{"formula": "monoclinic BaMg6Al3", "sg": "P2_1/c", "xc": "DFT-r2SCAN", "mean Bader charge (Ba) [e]": 1.03, "mean Bader charge (Mg) [e]": 0.92, "mean Bader charge (Al) [e]": -2.19}